| formula | space group | system | method | diffusion energy barrier [eV] |
|---|---|---|---|---|
| Ba2SrAl2P4 | C2/m | Ba migration by the interstitial mechanism, charge: 2, path: the easiest | r²SCAN+rVV10 on a learned potential's paths | 1.10 |